DFT results

We ran DFT-PBEsol on a (0 0 1) slab of rock-salt vanadium carbide (22.6 Å thick film) and found that its surface energy is 1.47 J m-2. Experiment gives VC (Fm-3m) a mean surface energy of 1.35 J/m².

We ran HSE03 on an isolated sheet of monoclinic ordered W0.5Mo0.5SSe in Cm, No. 8 (3-layer-thick film) (remark: doubtful) and found that its E_vac − E_CBM is 4.01 eV.

We ran RPBE on a (1 1 1) slab of tungsten (10.1 Å thick film) and found that its N(EF) is 0.654 states/eV per atom.

We ran DFT-PBEsol on silicon-site aluminum in monoclinic As1 P1 Si1 Zn1 in Cc, No. 9 (substituted fraction x = 1/8) and found that its unit-cell parameter a is 7.761 angstrom, its lattice parameter b is 7.746 angstrom, its length of lattice vector c is 6.590 angstrom, its average nearest-neighbor distance at the 4-coordinate dopant site is 2.387 angstrom and its change in average atomic volume is 0.690 %.

When Sn2Si3C4Ge in R3m is calculated with MACE-MPA-0 (machine-learned potential), the atomic volume is 14.9 Å^3/atom.

When monoclinic Ge1 Hf1 Mg2 O6 in Cm, No. 8 is calculated with DFT-PBEsol (remark: doubtful), the harmonic average of the effective mass of holes over crystal directions is 4.553 m_e.

When rhombohedral Ga1 In1 Li3 in R3m, No. 160 is calculated with SCAN (remark: doubtful: it includes the strain energy of another functional's geometry), the E_f is -0.39 eV/atom.

We ran rev-vdW-DF2 on rhombohedral ordered GeSe0.25S0.75 in R3m, No. 160 and found that its harmonic average of the effective mass of holes over crystal directions is 0.189 m_e and its mixing energy relative to GeSe and GeS in the R3m structure is 6.243 meV atom⁻¹.

We ran DFT-PBEsol on a neutral aluminum vacancy defect in cubic ordered AlSb0.75P0.25 in P-43m, No. 215 (32-site supercell, all Δμ = 0 relative to the elemental phases) and found that its E_form is 2.29 eV.

When neutral interstitial tungsten in hexagonal tungsten diselenide in P6_3/mmc, No. 194 (-3% biaxial (0001) strain, 24-atom supercell, Se-rich conditions) is calculated with DFT-PBE (remark: doubtful: it includes the strain energy of another functional's geometry), the E_form is 6.67 eV.

When a neutral nitrogen vacancy defect in tetragonal Ge2 N4 Si1 in I-42d, No. 122 (28-site supercell) is calculated with DFT-PBEsol (remark: doubtful), the total spin moment ms of the cell is 0.499 Bohr magnetons and the maximum local spin moment is 0.088 Bohr magnetons.

When P substituting for As in Rh2As in Fm-3m (1 in 8) is calculated with r2SCAN+rVV10 (remark: doubtful: it includes the strain energy of another functional's geometry), the ΔE_sub is -0.85 eV.

When monoclinic As2 S1 Se2 in C2/m, No. 12 is calculated with PBE+D3(BJ), the E_f is -0.14 eV/atom.

We ran SevenNet-l3i5+D3(BJ) (machine-learned potential) on CdHgTe2 in P-4m2 and found that its ω_max(Γ) of the simulation cell is 150.6 1/cm and its mixing energy relative to HgTe and CdTe in the F-43m structure is 3.855 meV atom⁻¹.

When InGa2Sb3 in I-4m2 is calculated with DFT-r2SCAN, the unit-cell parameter a is 4.443 angstrom, the length of lattice vector c is 18.80 angstrom, the density ρ is 5.543 g cm⁻³, the mean NN distance is 2.697 angstrom and the closest atom–atom distance is 2.675 angstrom.

We ran DFT-PBEsol on Ag2GaSn in P-6m2 (remark: doubtful) and found that its average vF is 9.329 10⁵ m/s.